{"formula": "AuAg4Sn", "case": "(010)-oriented slab, slab thickness of about 9 Å, indexed in the ordered cell, Sn atoms nearest the surface replaced with Ga", "xc": "hybrid DFT (HSE06)", "calculated band gap [eV]": 0.00}
{"formula": "Sc2AlSi2", "sg": "P4/mbm", "case": "neutral boron at an interstitial site (B_i), 30-atom supercell", "xc": "AM05", "density of states within about 0.4 eV of the Fermi level [states/eV per atom]": 0.400}